Simulation summary

Hf2PdIn (P4/mmm, #123) by hybrid DFT (HSE06) -> lowest zone-center optical phonon frequency (negative if imaginary) 77.40 1/cm
ordered In0.5Ga0.5As0.75Sb0.25 (P3m1, #156), pressurized to 0.5 GPa by DFT (PBEsol) -> lowest zone-center optical phonon frequency (negative if imaginary) 26.69 1/cm
Sr4GeTe5 (I4/mmm, #139), constrained to the Sr4SnTe5 lattice by DFT (r2SCAN) -> lowest zone-center optical phonon frequency (negative if imaginary) -139.7 1/cm, average electronic part of the relative permittivity 9.390, directionally averaged long-wavelength refractive index 3.064
HfAuAl (F-43m, #216) by PET-MAD-S 1.6 (machine-learned potential) -> lowest zone-center optical phonon frequency (negative if imaginary) 150.1 1/cm